compound	method	shortest P–Co bond length between adsorbate and surface [Å]	P–H bond distance in the adsorbate [Å]
PH3 on the Si-terminated (111) surface of CoSi2	rev-vdW-DF2	2.17	1.43